Calculated properties

MnNb2S6 (C2/m) was studied in r2SCAN+rVV10, where its mh* along b equals 3.0 mₑ, its valence-band hole effective mass at an angle of 20° to the reciprocal axis c* equals 4.3 mₑ and its hole effective mass at 20° from the a axis equals 10 mₑ. Within r2SCAN+rVV10, C11H14BCoF4 (Cc) is found to have a hole effective mass along a direction 2° from [10−1] of 7.1 mₑ and a mh* along b of 40 mₑ. La3CrTi3O12 (P1) was studied in r2SCAN+U, where its hole mass 2° off the (010) normal equals 5.6 mₑ and its hole effective mass at 2° from the a axis equals 10 mₑ. Ag2Te4O11 (P-1) was studied in r²SCAN, where its hole mass mh at 9° off the b-axis equals 5.5 mₑ, its hole effective mass along a direction 17° from [101] equals 11 mₑ and its hole effective mass at 26° from the normal to the bc plane equals 20 mₑ. Os(NH3)4(NO)Cl3 (I4mm) was studied in r2SCAN+rVV10, where its in-plane (ab) hole effective mass equals 7.6 mₑ and its mh* (∥ c) equals 14 mₑ. Within r2SCAN+rVV10, MgCd4Se5 (I-4) is found to have an in-plane (ab) hole effective mass of 0.87 mₑ and a mh* (∥ c) of 0.87 mₑ. KMn(CN)3 (P2_1/c) was studied in r²SCAN, where its hole effective mass along a direction 15° from [10−1] equals 1.8 mₑ, its mh* along b equals 2.0 mₑ and its hole effective mass along a direction 21° from [101] equals 2.5 mₑ. Within r²SCAN, Ba2(O2)F2 (P2_1/c) is found to have a mh* (∥ c) of 2.4 mₑ and a mh* along b of 3.9 mₑ. CH2N6O2 (P-1) was studied in r2SCAN+rVV10, where its valence-band hole effective mass at an angle of 12° to the reciprocal axis c* equals 23 mₑ. C16H12 (P2_1/c) was studied in r2SCAN+rVV10, where its hole effective mass at 3° from the normal to the bc plane equals 2.7 mₑ, its mh* along b equals 4.5 mₑ and its effective hole mass along a direction tilted 3° from the c axis equals 20 mₑ. Within r2SCAN+rVV10, Tl3Cr2O8 (R-3m) is found to have an in-plane (ab) hole effective mass of 4.7 mₑ and a mh* (∥ c) of 17 mₑ. Within r²SCAN, GdYCu2O2Te2 (P4mm) is found to have an in-plane (ab) hole effective mass of 0.39 mₑ and a mh* (∥ c) of 2.3 mₑ. Within r2SCAN+rVV10, CsLiSrBr4 (P2_1/m) is found to have a mh* along b of 0.51 mₑ, a hole effective mass at 5° from the a axis of 7.2 mₑ and a valence-band hole effective mass at an angle of 5° to the reciprocal axis c* of 19 mₑ. Within r2SCAN+rVV10, Ba2IBrF2 (P4mm) is found to have an in-plane (ab) hole effective mass of 1.6 mₑ and a mh* (∥ c) of 18 mₑ. Within r²SCAN, Gd3FeAlS7 (P6_3) is found to have an in-plane (ab) hole effective mass of 14 mₑ and a mh* (∥ c) of 1.7 mₑ. Within r2SCAN+rVV10, KUSe3S (P21/m) is found to have a mh* along b of 2.1 mₑ and a valence-band hole effective mass at an angle of 13° to the reciprocal axis c* of 41 mₑ.